Computed values

According to HSE06 ΔSCF on r²SCAN+rVV10 geometries, a Si atom (in Cl2Si; bonded to 2 Cl, and to N of the surface) of the adsorbed product of the step N-SiCl3* + H → N-SiCl2* + HCl (earlier: SiCl4 binds at N-H and loses Cl as HCl) on β-Si₃N₄ (0001) with surface densities of 6.0 nm⁻² for NH₂ and 6.0 nm⁻² for NH (adsorbate coverage of 0.67 per nm²) (remark: not checked against measurements; the product may have lower forms; less sure, as electrons probably drifted into a level that the hole pulls down) has a core-level Si 2p3/2 binding-energy shift (relative to Si bonded to 4 Cl in gaseous SiCl4) of -3.74 eV.
At the LDA on r²SCAN+rVV10 geometries level, a free-standing (100) film of 2 cation layers cut from body-centred tetragonal (P42/mnm) AlN (Miller indices referred to a 5.3 × 5.3 × 3.1 Å cell, clean surface) (remark: not checked against measurements; the film left that phase as it relaxed, and what it became depends on the search) shows an excess energy per surface area (mean of both faces, relative to the crystal) of 1.460 J/m², an energy relative to the bulk wurtzite (P63mc) phase of 825.3 meV per cation and a magnitude of the difference between its faces' vacuum levels of 0.00 eV.
At the HSE06 ΔSCF on r²SCAN geometries level, N_C-As_Si in 4H-SiC (4H polytype, charge 0, on the Si site with 4 C at 1.88 to 1.89 Å and the C site with 4 Si at 1.88 to 1.90 Å, atom: N with 3 Si at 1.73 to 1.77 Å, part of the defect) (remark: such values missed their lab check) shows a core-level N 1s binding-energy shift (relative to N on C's site at charge +1) of -2.60 eV.
At the rev-vdW-DF2 level, an adlayer of NH2 on Al-terminated γ-TiAl(110) (1.37 nm² cell) (remark: not checked against measurements; the surface itself rearranges; at best metastable in rev-vdW-DF2; lies above a mixture of thinner and denser layers in rev-vdW-DF2; may be far too high, as forms that rebuild the surface were set aside) shows a mean formation energy per adsorbate (14.6 per nm², against NH3(g) and H2(g)) of -0.42 eV.
At the harmonic transition-state theory on r²SCAN+rVV10//rev-vdW-DF2 level, the reaction TaBr4* → TaBr3* + Br* on Al-terminated Al3Ta(110) (remark: the same calculation in rev-vdW-DF2 missed its lab check on barriers) shows a log10 of the forward rate constant in s⁻¹ (200 °C) of 8.8, a log10 of the forward rate constant in s⁻¹ (300 °C) of 9.5, a log10 of the forward rate constant in s⁻¹ (400 °C) of 10.0 and a log10 of the backward rate constant in s⁻¹ (300 °C, per site at unit coverages) of 8.7.
At the ωB97X-D3(BJ) level, gaseous ReS⁻ (quintet, anion of: rhenium monosulfide) shows a Hirshfeld charge on the Re atom of -0.43 e, a Hirshfeld charge on the S atom of -0.57 e, a Hirshfeld spin population on the Re atom of 3.72 and a Hirshfeld spin population on the S atom of 0.28.
According to rev-vdW-DF2//r²SCAN+rVV10, the reaction Ru(tmm)(CO)3 → Ru(tmm)(CO)2* + CO (Ru(tmm)(CO)3 = tricarbonyl(trimethylenemethane)ruthenium) at a full inhibitor layer of butanoic acid (bound by nPrCOOH + OH* → C4H7O2* + H2O; 0.7 per nm²) on methylated amorphous SiO₂ with 2.8 Si-CH₃/nm² and 1.4 OH/nm² (model of SiOCH) (A = 1.45 nm² per cell) (remark: not checked against measurements; an unconfirmed saddle; one patch of a glass that a learned potential made; the slab may have a lower form) has a transition-state energy (relative to the separated reactants) of 1.26 eV, an activation barrier (from the adsorbed state) of 1.74 eV and a shift of the transition-state energy by the inhibitor (inhibited less uninhibited surface, each at its best site) of 0.05 eV.
At the rev-vdW-DF2//r²SCAN+rVV10 level, the reaction Hf* + 4 F* + 4 HNMe2(g) → Hf vacancy + Hf(NMe2)4(g) + 4 HF(g) at a top Hf atom (originally bonded to 6 F) on HfF4(100) (1.52 nm² cell) (remark: r2SCAN+rVV10 missed its lab check on which materials etch) shows an overall reaction energy per atom removed of 7.25 eV.